Computed values

r2SCAN+rVV10 run on amorphous SiO₂ structure of typical density obtained via bond-switching moves, reaction Si-O + NH3 → Si-NH2 + H-O of one molecule with one Si-O bond, bond with the minimum transition-state energy among those sampled (remark: barely checked against measurements; the glass is a bond-switching model; probably about 0.2 eV too low, to judge by coupled cluster on molecules) finished: Ea (from the molecule's lowest state next to the bond) = 1.04 eV
HSE06-D3(BJ)//r2SCAN+rVV10 run on β-Si₃N₄(0001), surface coverage 6.0 NH₂ nm⁻² and 6.0 NH nm⁻², reaction N-H* + N-SiH2I* → (N)2SiH2* + HI (later ligand exchange; following N-H* + SiH2I2 → N-SiH2I* + HI; the grafted Si is bonded to one NH of the surface), slab model with a 1.50 nm² lateral cell (remark: r2SCAN+rVV10 missed its lab check on barriers) finished: activation energy barrier (Ea) = 0.66 eV, reverse reaction barrier relative to the adsorbed product state = 0.73 eV, overall kinetic barrier for reaction and desorption (largest cumulative climb between any state and a later one) = 1.19 eV
rev-vdW-DF2//r2SCAN+rVV10 run on unpassivated (100) surface of silicon with p(2×2)-ordered asymmetric dimers, etch step CH2F2(g) → CH2F (on 1 Si) + F (on 1 Si) (CH2F2 breaking its C-F bond), simulation box with 1.18 nm² in-plane area (remark: not checked against measurements) finished: ΔE‡ relative to the adsorbed reactants = 0.22 eV, saddle-point energy relative to the separated-reactant asymptote = -0.02 eV, reverse barrier = 2.83 eV, Ea,overall (largest value of later-state energy minus earlier-state energy) = 0.22 eV
RPBE//r2SCAN+rVV10 run on Si (001) (clean, 2x1, top 3 layers Ge), reaction SiH2Cl2(g) → SiHCl2* + H* (dissociative adsorption) at the two atoms of one dimer (bare Ge and bare Ge), slab model with a 2.36 nm² lateral cell (remark: r2SCAN+rVV10 missed its lab check on barriers) finished: forward reaction barrier from the adsorbed state = 0.73 eV, ΔETS with reactants at infinite separation as reference = 0.89 eV, reverse barrier = 1.65 eV, overall kinetic barrier (largest cumulative energy climb between any state and a later one) = 0.89 eV
r2SCAN+rVV10 run on amorphous MoO₃ with 4.1 OH/nm² (model of the native oxide on Mo), reaction Si(nPr)(OMe)3 → Si(nPr)(OMe)2* + OMe* (Si(nPr)(OMe)3 = trimethoxy(propyl)silane), 1.46 nm² of surface per supercell (remark: this method missed its lab check on barriers; from a constrained structure, not a true saddle; one patch of a glass that a learned potential made) finished: transition-state energy relative to the adsorbed state = 0.61 eV, ΔE‡ relative to the separated reactants = -0.49 eV
r2SCAN+rVV10 run on clean Si0.75Ge0.25(001)-2×1, strained to the lattice of Si (−1.0%), reaction GeH4(g) → GeH3* + H* (dissociative adsorption) at the two atoms of one dimer (bare Ge and bare Ge), 2.36 nm² cell (remark: this method missed its lab check on barriers; one random arrangement of the alloy) finished: forward reaction barrier from the adsorbed state = 0.65 eV, ΔETS with reactants at infinite separation as reference = 0.22 eV, reverse barrier = 1.95 eV, overall kinetic barrier (largest cumulative energy climb between any state and a later one) = 0.65 eV
r2SCAN+rVV10 run on clean Cu(111) surface, reaction C2H5S* + H2 → EtSH + H* at a full inhibitor layer of ethanethiol (bound by EtSH → C2H5S* + ½ H2; 6.1 per nm²), 1.48 nm² of surface per supercell (remark: this method missed its lab check on layers' densities and losses; a higher saddle may lie on the way) finished: transition-state energy relative to the adsorbed state = 1.01 eV, ΔE‡ relative to the separated reactants = 0.98 eV
RPBE//r2SCAN+rVV10 run on otherwise H-covered Ge(001)-2×1, reaction PH2C(CH3)3(g) → PHC(CH3)3* + H* (dissociative adsorption) at the two atoms of one dimer (bare Ge and bare Ge), 2.56 nm² cell (remark: r2SCAN+rVV10 missed its lab check on barriers) finished: forward reaction barrier from the adsorbed state = 0.74 eV, ΔETS with reactants at infinite separation as reference = 0.33 eV, reverse barrier = 0.98 eV
RPBE//r2SCAN+rVV10 run on clean Mo(110) surface, reaction PhCOOH → C7H5O2* + H* (by O-H scission; PhCOOH = benzoic acid), 1.12 nm² of surface per supercell (remark: r2SCAN+rVV10 missed its lab check on barriers) finished: transition-state energy relative to the adsorbed state = 0.63 eV, ΔE‡ relative to the separated reactants = -0.88 eV
RPBE//r2SCAN+rVV10 run on O-covered Re(0001) (8.6 O atoms per nm² on the terrace), etch step *ReO2 + *O → ReO3(g) (the Re is an adatom, and takes O from the terrace), periodic surface cell, 1.05 nm² in area (remark: not checked against measurements; a higher saddle may lie on the way) finished: forward activation energy = 0.91 eV, activation energy of the reverse reaction, measured from the adsorbed products = 0.67 eV
RPBE//r2SCAN+rVV10 run on hydroxylated MgO(111) (bridging OH coverage 13.1 nm⁻²), reaction O-H* + HfCl4 → O-HfCl3* + HCl (first ligand exchange), slab model with a 0.91 nm² lateral cell (remark: r2SCAN+rVV10 missed its lab check on barriers) finished: forward reaction barrier from the adsorbed state = 0.45 eV, ΔETS with reactants at infinite separation as reference = -0.21 eV, reverse reaction barrier relative to the adsorbed product state = 0.72 eV
optB88-vdW//r2SCAN+rVV10 run on clean Ru(0001) surface, reaction SiMe2Cl2 → SiC2H6* + Cl* + Cl* (in which further bonds part too; SiMe2Cl2 = dichlorodimethylsilane), 1.01 nm² of surface per supercell (remark: r2SCAN+rVV10 missed its lab check on barriers) finished: transition-state energy relative to the adsorbed state = 0.52 eV, ΔE‡ relative to the separated reactants = -0.20 eV
rev-vdW-DF2//r2SCAN+rVV10 run on a-TiO₂ (OH coverage 4.1 nm⁻²) after O-H(surf) + Ru(PhEt)(Et-chd)(g) → O-Ru(PhEt)(Et-chd·H)(surf), reaction Ru(PhEt)(Et-chd·H)* + H2 → Ru(Et-chd·H)(H2)* + PhEt (with the co-reactant's H-H bond parted), 1.46 nm² of surface per supercell (remark: not checked against measurements; a lower path may exist; from a constrained structure, not a true saddle; one patch of a glass that a learned potential made; the precursor's own reaction is doubtful) finished: transition-state energy relative to the adsorbed state = 0.58 eV, ΔE‡ relative to the separated reactants = 0.48 eV
ωB97M-V//r2SCAN+rVV10 run on OH-covered a-HfO₂ with 6.7 OH nm⁻², reaction O-H* + Hf(NMe2)4 → O-Hf(NMe2)3* + HNMe2 (first ligand exchange), slab model with a 1.19 nm² lateral cell (remark: r2SCAN+rVV10 missed its lab check on barriers; a barrierless path may exist; a lower path may exist; one patch of a glass that a learned potential made) finished: forward reaction barrier from the adsorbed state = 0.44 eV, ΔETS with reactants at infinite separation as reference = -1.80 eV, reverse reaction barrier relative to the adsorbed product state = 1.57 eV, overall kinetic barrier for reaction and desorption (largest cumulative climb between any state and a later one) = 1.17 eV
HSE06-D3(BJ)//r2SCAN+rVV10 run on amorphous Al₂O₃ film surface with an areal OH density of 7.2/nm², reaction O-H* + Ru(EtCp)(dmpd) → O-Ru(EtCp)* + Hdmpd (Ru(EtCp)(dmpd) = (2,4-dimethylpentadienyl)(ethylcyclopentadienyl)ruthenium), 1.11 nm² of surface per supercell (remark: r2SCAN+rVV10 missed its lab check on barriers; crowded by its periodic images; one patch of a glass that a learned potential made; the slab has a lower form) finished: transition-state energy relative to the adsorbed state = 1.44 eV, ΔE‡ relative to the separated reactants = 0.07 eV
rev-vdW-DF2//r2SCAN+rVV10 run on (0001) face of 4H-SiC with a single OH on every outermost silicon, reaction OH* + aniline → NHPh* + H2O, 0.98 nm² of surface per supercell (remark: r2SCAN+rVV10 missed its lab check on barriers; a higher saddle may lie on the way; an unconfirmed saddle; on the hexagonally stacked one of this polytype's two terraces) finished: transition-state energy relative to the adsorbed state = 3.19 eV, ΔE‡ relative to the separated reactants = 2.64 eV
optB88-vdW//r2SCAN+rVV10 run on clean (100)-oriented TiN surface, reaction AlMe3 → C3H8Al* + H* (by C-H scission, with the H going to the surface's N; AlMe3 = trimethylaluminium), 1.16 nm² of surface per supercell (remark: r2SCAN+rVV10 missed its lab check on barriers) finished: transition-state energy relative to the adsorbed state = 1.51 eV, ΔE‡ relative to the separated reactants = -0.39 eV
r2SCAN+rVV10 run on OSG (SiCOH) with one methyl group per Si atom (modeled as Si₂₂C₂₂O₃₃H₆₆), reaction Si-O + H2O → Si-OH + H-O of one molecule with one Si-O bond, bond with the minimum transition-state energy among those sampled (remark: barely checked against measurements; the glass is a bond-switching model; probably about 0.2 eV too low, to judge by coupled cluster on molecules) finished: Ea (from the molecule's lowest state next to the bond) = 1.27 eV
optB88-vdW//r2SCAN+rVV10 run on model native oxide of Cu: Cu₂O(100), bridging OH coverage 5.6 per nm², reaction O-H* + MoOCl4 → O-MoOCl3* + HCl, 1.43 nm² of surface per supercell (remark: r2SCAN+rVV10 missed its lab check on barriers; a spin crossing wasn't calculated; an electron probably moves on adsorption) finished: transition-state energy relative to the adsorbed state = 0.65 eV
ωB97M-V//r2SCAN+rVV10 run on fluorinated β-Ga₂O₃ (010) surface with an F coverage of 11.6 nm⁻², ligand transfer F* + SiHCl(CH3)2 → H* + SiFCl(CH3)2, which hands H to a top Ga atom (originally bonded to 3 F and 2 O), periodic surface cell, 1.37 nm² in area (remark: r2SCAN+rVV10 missed its lab check on barriers; the surface is metastable, as it has a lower form) finished: intrinsic barrier from the adsorbed state = 0.54 eV, saddle-point energy relative to the separated reactants = -0.42 eV, activation energy of the reverse reaction, measured from the adsorbed products = 1.07 eV, overall barrier height with desorption, max(Ej − Ei) for state j after state i = 0.98 eV